Calculations on CdGeN2 (Pca21) with an optimally tuned hybrid with spin-orbit coupling yield a calculated bandgap energy of 2.28 eV. With HSE06, we obtain for Ca2NI (P63/mmc) a calculated bandgap energy of 3.39 eV. With r²SCAN, we obtain for lead tungsten oxide (Pb3WO6) (C2) a calculated bandgap energy of 2.50 eV. Calculations on sodium copper gold bromide (Na2CuAuBr6) (P1) with r²SCAN yield a calculated bandgap energy of 0.31 eV. Calculations on NbSe2Cl2 (C2/m) with HSE06 yield a calculated bandgap energy of 1.26 eV. With r²SCAN, we obtain for CoPd3 (P63/mmc) a calculated bandgap energy of 0.00 eV. Calculations on Sr2NH (R-3m) with HSE06 yield a calculated bandgap energy of 2.72 eV. With r²SCAN, we obtain for manganese nickel silicide (Mn2NiSi6) (Pmmm) a calculated bandgap energy of 0.00 eV. Calculations on intermetallic FeNiBe6 (Pmmm) with r²SCAN yield a calculated bandgap energy of 0.00 eV. With PBE, we obtain for Be5SiB3 (Imm2) a calculated bandgap energy of 0.00 eV. Calculations on LiLuGe2O6 (P-31c) with r²SCAN yield a calculated bandgap energy of 4.92 eV. Calculations on Gd2Si2B (Cmcm) with r²SCAN yield a calculated bandgap energy of 0.00 eV. With r²SCAN, we obtain for Li3AgB2 (P3m1) a calculated bandgap energy of 0.00 eV. Calculations on elpasolite K2LiInF6 with an optimally tuned hybrid with spin-orbit coupling yield a calculated bandgap energy of 10.93 eV. Calculations on tantalum molybdenum carbide (TaMoC) (P31m) with r²SCAN yield a calculated bandgap energy of 0.00 eV. Calculations on sodium lithium fluoride (Na8Li15F23) (P-1) with r2SCAN+rVV10 yield a calculated bandgap energy of 7.24 eV. With HSE06, we obtain for rubidium tantalum sulfide (Rb3TaS4) (I-43m) a calculated bandgap energy of 3.56 eV. With HSE06, we obtain for MgBe2O3 (Imm2) a calculated bandgap energy of 6.88 eV. With r2SCAN+U, we obtain for nickel iron oxide (Ni6Fe2O9) (P-31m) a calculated bandgap energy of 2.28 eV. With r2SCAN+rVV10, we obtain for barium bismuth aluminum sulfide (BaBiAlS4) (P21/c) a calculated bandgap energy of 2.33 eV. With HSE06, we obtain for potassium thallium bromide (KTlBr2) (R-3m) a calculated bandgap energy of 4.11 eV. Calculations on intermetallic PdPt2Ag (R-3m) with r²SCAN yield a calculated bandgap energy of 0.00 eV. Calculations on Ca4SeS3 (P2/c) with r2SCAN+rVV10 yield a calculated bandgap energy of 2.62 eV. Calculations on PbHgF4 (I41/amd) with HSE06 yield a calculated bandgap energy of 3.99 eV.